crystal  symmetry  method  remark  result
C11H17N5O  P-1  r2SCAN+rVV10 shifted to the HSE06 gap  -  n∞ 1.64; ion-clamped dielectric constant 2.70; n(589 nm) 1.66; birefringence Δn at long wavelengths 0.098; Δn(589 nm) 0.104; Abbe number 56
BaHf15O31  P1  DFT-HSE06  -  calculated energy gap including spin-orbit interaction 5.60 eV
MnOF  C2/m  r2SCAN+U  -  Pugh's ratio B/G 2.21; vl 6.72 km s⁻¹; transverse elastic wave velocity vt 3.57 km s⁻¹; vm 3.99 km s⁻¹; Debye temperature (ΘD) 531 K; κ_min 1.5 W/(m·K)
La3YAl8  R3m  DFT-r2SCAN  -  dNN(Al–Al) 2.81 Å; shortest La–Al bond length 3.31 Å; shortest Y–Al bond length 3.31 Å
Sc3Co4Al  Pmmm  DFT-r2SCAN  -  cell volume per atom 14.4 Å³ per atom
YGa2  I41/amd  DFT-r2SCAN  -  unscreened Drude plasma energy 4.72 eV; smallest eigenvalue of the unscreened plasma frequency tensor 4.60 eV; lowest plasmon frequency 14.11 eV; solar absorptivity of the opaque material 50 %; T_vis of a 10 nm film 32 %; width of the hyperbolic region 0.00 eV
Pd2AlSn4  R-3m  DFT-r2SCAN  -  Pd 4d projected DOS at the Fermi level (states/eV per Pd atom) 0.18; Al 3p projected DOS at the Fermi level (states/eV per Al atom) 0.19; Sn 5s projected DOS at the Fermi level (states/eV per Sn atom) 0.10; Sn 5p projected DOS at the Fermi level (states/eV per Sn atom) 0.34
Ta2Mo4Ga3C3  C2/c  DFT-r2SCAN  -  Ta 5d projected DOS at the Fermi level (states/eV per Ta atom) 0.65; Mo 4d projected DOS at the Fermi level (states/eV per Mo atom) 1.20; Ga 4s projected DOS at the Fermi level (states/eV per Ga atom) 0.057; Ga 4p projected DOS at the Fermi level (states/eV per Ga atom) 0.18; C 2p projected DOS at the Fermi level (states/eV per C atom) 0.13
Ta4CuP  P4/mcc  DFT-r2SCAN  -  real relative permittivity (n² − k²) at 633 nm 8.4; imaginary part of the relative permittivity at 633 nm 27
Ce2Co12P7  P-6  DFT-r2SCAN  -  plasma frequency ωp 0.88 eV; root mean square (RMS) electron velocity on the Fermi surface 0.90 ×10⁵ m/s; λ × ρ0 69.6 ×10⁻¹⁶ Ω m²; lowest plasma frequency ωp 0.77 eV; ωp,max 1.06 eV; ρλ product along the best axis 49.0 ×10⁻¹⁶ Ω m²
YW2MoO8  P2/c  r2SCAN+U  -  CBM effective mass 4.80 m_e
Cs2ZnTiS4  Fddd  r2SCAN+rVV10  -  electron density-of-states effective mass 2.4 m_e; conduction band effective density of states Nc at 300 K 9.1e+19 cm^-3; energy separation between the two lowest conduction bands 0.00 eV; hole effective mass mp* 2.3 m_e; density of states effective mass of holes 4.6 m_e; effective density of states at the valence band edge at 300 K 2.4e+20 cm^-3
Na3PaNp2Te6  C2/m  r2SCAN+rVV10  -  Pa 6d projected DOS at the Fermi level (states/eV per Pa atom) 0.44; Pa 5f projected DOS at the Fermi level (states/eV per Pa atom) 2.64; Np 6d projected DOS at the Fermi level (states/eV per Np atom) 0.58; Np 5f projected DOS at the Fermi level (states/eV per Np atom) 0.31; Te 5s projected DOS at the Fermi level (states/eV per Te atom) 0.004; Te 5p projected DOS at the Fermi level (states/eV per Te atom) 0.048
TlCaFe2Br8  P1  r2SCAN+U+rVV10 shifted to the HSE06 gap  -  calculated absorption threshold measured from the band-gap energy 0.93 eV; direct-transition absorption onset at α = 10 × 10⁴ cm⁻¹ 3.29 eV; absorption coefficient at 589 nm from direct transitions 0.00 per μm; ideal solar cell efficiency for a 0.5 μm thick absorber with direct absorption only 7.6 %
CoIrSi  P4/nmm  DFT-r2SCAN  -  L* 78; CIELAB a* (+ red, − green) 1; yellowness (b*) 3; CIELAB chroma C* 3
CaAgF3  Pnma  DFT-r2SCAN  -  mean net atomic charge of Ag from Bader analysis 0.76 e; mean net atomic charge of Ca from Bader analysis 1.67 e; mean net atomic charge of F from Bader analysis -0.81 e
BaAg2S2  I4/mmm  DFT-r2SCAN  -  mh* (ab plane) 1.4 m_e; hole effective mass along [001] 0.84 m_e
CsRbNaSb  P-3m1  r2SCAN + SOC  -  valence-band spin-splitting energy 0.00 meV; valence-band linear Rashba/Dresselhaus spin-splitting coefficient 0.00 eV Å; spin splitting of the conduction band 0.00 meV; conduction band spin splitting parameter αc 0.00 eV Å
Ag5Au4In  C2/m  DFT-r2SCAN  -  resistivity × MFP, worst axis 13.2 ×10⁻¹⁶ Ω m²
erbium(III) hydroxide (Er(OH)3)  P63/m  DFT-HSE06  4f levels left out  calculated Eg^dir 5.51 eV
YBe13  Fm-3c  DFT-r2SCAN  -  mean net atomic charge of Y from Bader analysis 1.62 e; mean net atomic charge of Be from Bader analysis -0.12 e
Ni5GeB  P4/mmm  DFT-r2SCAN  -  elastic shear modulus 85.4 GPa; Young's modulus of elasticity 228 GPa; Poisson's ratio σ 0.33; D_calc 8.69 g cm⁻³; bulk modulus B 227 GPa; universal anisotropy index (5G_V/GR + KV/KR − 6) 0.79
Mg2Co3Ga5  C2/c  DFT-r2SCAN  -  resistivity × MFP, worst axis 35.2 ×10⁻¹⁶ Ω m²
Sr4Pd3Cu  Pmm2  DFT-r2SCAN  -  reflectance (λ = 450 nm) 42 %; reflectance (λ = 550 nm) 46 %; reflectance (λ = 633 nm) 48 %; reflectance (λ = 650 nm) 47 %
Ag6Au2Sb  Immm  DFT-r2SCAN  -  plasma frequency ωp 5.67 eV; root mean square (RMS) electron velocity on the Fermi surface 9.21 ×10⁵ m/s; λ × ρ0 15.1 ×10⁻¹⁶ Ω m²; lowest plasma frequency ωp 5.01 eV; ωp,max 6.77 eV; ρλ product along the best axis 10.7 ×10⁻¹⁶ Ω m²
KBiMo2O8  P-3m1  r2SCAN + SOC  -  valence-band spin-splitting energy 0.00 meV; valence-band linear Rashba/Dresselhaus spin-splitting coefficient 0.00 eV Å; spin splitting of the conduction band 0.00 meV; conduction band spin splitting parameter αc 0.00 eV Å
NaBaEuSi3O9  P212121  DFT-r2SCAN  -  E_hull 0.0 meV per atom; cohesion energy 6.07 eV atom⁻¹; D_calc 4.42 g cm⁻³
YNi4In  F-43m  DFT-r2SCAN  -  11 component of the elastic stiffness tensor in Voigt notation 209 GPa; 12 component of the elastic stiffness tensor in Voigt notation 117 GPa; 44 component of the elastic stiffness tensor in Voigt notation 68.2 GPa
Ta5Zn  P4/mmm  DFT-r2SCAN  -  electronic density of states at the Fermi level N(EF) 0.88 per eV per atom
KAl3Ge2O9  P63/mmc  DFT-HSE06  -  calculated Eg^dir 6.08 eV; calculated energy gap including spin-orbit interaction 5.79 eV
La3SbN  P63/mmc  r2SCAN+rVV10  -  bulk modulus B 61.3 GPa
KNa3Al4Se6  C2/m  r2SCAN+rVV10  -  CBM effective mass 0.54 m_e